a zero-bias junction of FE Hf0.5Zr0.5O2(001) (Pca2_1) with Ti-terminated TiN(111) on both sides (8 cation planes thick, ordered alloy, rock-salt TiN strained to fit the film, abrupt single-domain model, polarization counted from cubic fluorite, with Y in place of all the outermost cations and 1/2 O removed for each outermost cation at its top interface, polarized toward the top interface) was studied in PBEsol on r2SCAN+rVV10 geometries (remark: not checked against measurements; the reference film became distorted at an interface), where its shift of the top interface's electron barrier from the stoichiometric interface's equals 0.13 eV.
Within r2SCAN meta-GGA, an O atom (bonded to 2 Ga; 3.69 Å from the defect) at interstitial H (charge +1; as a hydroxyl; nearest metals Ga at 2.3 Å, Ga at 2.5 Å, Ga at 2.5 Å, Ga at 2.7 Å and Ga at 3.2 Å) in amorphous InGaO_x (In/Ga = 1/5) (remark: such values missed their lab check; a learned potential made the glass) is found to have a quadrupole coupling C_Q of ¹⁷O of -6.73 MHz and a field-gradient asymmetry η of 0.56.
the reaction Al(C2H5)(dmap)* → Al(C2H5)* + dmap* on Al-terminated NiAl(100) (dmap: 1-dimethylamino-2-propoxide) was studied in rev-vdW-DF2 (remark: this method puts whole depositions too far uphill), where its reaction energy (each species adsorbed separately) equals -0.33 eV.
Within HSE06 hybrid DFT, a F dopant on an O site paired with a Hf dopant on an Al site in corundum (Al2O3) (charge +1, spin 1/2, about C1 symmetry, nucleus: Hf with 5 O at 1.99 to 2.12 Å and 1 F at 2.10 Å, part of the defect and with the most spin) (remark: hardly checked against measurements for such a metal; the orbital term is left out, and may be large; the isotropic part lacks core polarization) is found to have an isotropic ¹⁷⁷Hf hyperfine coupling a of 10.5 MHz and an axial ¹⁷⁷Hf hyperfine coupling b (A∥ = a + 2b) of -15.4 MHz.